First-principles data

BaSr3SSe3 (space group No. 47) | r2SCAN | hole conductivity effective mass (directional harmonic mean) 0.509 m₀ | Γ-point frequency of the computational cell's topmost phonon branch 196.3 1/cm | Ba4SSe3–Sr4SSe3 mixing energy (Pmmm endmembers as reference) 16.90 meV/atom